* HfPtSn [F-43m], on the lattice of TiPtSn: PBE (remark: without LO-TO splitting) highest phonon wavenumber at q = 0 (without LO–TO splitting) 190 cm⁻¹
* SeSnTe [#156]: rev-vdW-DF2 atomic volume 27.9 Å³ per atom